CdZn7S6Te2 (space group P3m1), I substituting for Te (site 1 of 2), 25% I by r²SCAN => total spin moment per cell 0.959 μB, maximum atom-resolved spin moment 0.238 μB
La2H2Cl3I (space group P3m1), neutral native La interstitial (La_i), supercell of 32 atoms by r²SCAN+D3(BJ) => total spin moment per cell 3 μB, maximum atom-resolved spin moment 0.351 μB
zircon-type lutetium orthovanadate (space group I4_1/amd), Li substituting for vanadium (Li_V), 1/6 substitution by r²SCAN => total spin moment per cell 4 μB, maximum atom-resolved spin moment 0.781 μB
melilite-type Sr2ZnGe2OS6, Bi substituting for S (Bi_S) (next to 1 Ge), 1/12 substitution by GGA-PBEsol (remark: doubtful) => total spin moment per cell 0.499 μB, maximum atom-resolved spin moment 0.170 μB
Hg7STe6 (space group I-4m2), neutral Hg antisite on the Te site (Hg_Te) (site 3 of 3), supercell of 28 atoms by SCAN+rVV10 (remark: doubtful: the moment doesn't fit the electron count, so bands are partly filled on this k-mesh) => total spin moment per cell 0.884 μB, maximum atom-resolved spin moment 0.043 μB
LaAuO3 (space group P2_1/m), Mg substituting for Au (Mg_Au), 1/6 substitution by r²SCAN+rVV10 => total spin moment per cell 1 μB, maximum atom-resolved spin moment 0.162 μB
Cd3Zn5Se4Te4 (space group Cm), Li substituting for Cd (Li_Cd) (site 1 of 3), 1/9 substitution by r²SCAN (remark: doubtful) => total spin moment per cell 0.288 μB, maximum atom-resolved spin moment 0.042 μB
Rb2MgCl2I2 (space group I4/mmm), Se substituting for I, 1 in 10 by r²SCAN+D3(BJ) => total spin moment per cell 1 μB, maximum atom-resolved spin moment 0.620 μB
neptunium(IV) oxide (NpO2) (space group Fm-3m), Y substituting for Np (Y_Np), 1/8 substitution by PBEsol+SOC (remark: doubtful: the moment doesn't fit the electron count, so bands are partly filled on this k-mesh) => total spin moment per cell 17.71 μB, maximum atom-resolved spin moment 2.630 μB, largest absolute orbital contribution to an atom's magnetic moment 2.411 μB
X1-lanthanum oxyorthosilicate, Hf substituting for La (Hf_La) (7-fold site), 1/8 substitution by r²SCAN => total spin moment per cell 1 μB
Cs2K2HgAs2 (space group R-3m), neutral Cs-site vacancy (V_Cs), supercell of 28 atoms by r²SCAN+rVV10 (remark: doubtful) => total spin moment per cell 0.248 μB, maximum atom-resolved spin moment 0.019 μB
CaCrF5 (space group C2/c), Br substituting for F (site 2 of 3), 1 in 20 by r²SCAN => total spin moment per cell 12 μB, maximum atom-resolved spin moment 2.525 μB